Simulation summary

Q: What does ωB97M-V//ωB97X-D3(BJ) give for the gas-phase silylation Ta((CH3)3CN)(N(CH3)2)3 + Si2H6 → Ta((CH3)3CN)(N(CH3)2)2(SiH3) + SiH3N(CH3)2 (remark: not checked against measurements)?
A: The reaction Gibbs free energy (T = 100 °C, p = 1 bar) is 13.9 kJ/mol, the reaction Gibbs free energy (T = 200 °C, p = 1 bar) is 10.6 kJ/mol, the reaction Gibbs free energy (T = 300 °C, p = 1 bar) is 7.4 kJ/mol and the reaction Gibbs free energy (T = 400 °C, p = 1 bar) is 4.3 kJ/mol.

Q: What does ωB97M-V//ωB97X-D3(BJ) give for the gas-phase reaction SiCl(CH3)3 + SiF(OSiH3)3 → SiF(CH3)3 + SiCl(OSiH3)3 (second reactant: a molecular model of a fluoride; surface modeled: silica) (remark: not checked against measurements)?
A: The reaction Gibbs free energy (T = 100 °C, p = 1 bar) is 8.1 kJ/mol, the reaction Gibbs free energy (T = 200 °C, p = 1 bar) is 7.7 kJ/mol, the reaction Gibbs free energy (T = 300 °C, p = 1 bar) is 7.5 kJ/mol and the reaction Gibbs free energy (T = 400 °C, p = 1 bar) is 7.3 kJ/mol.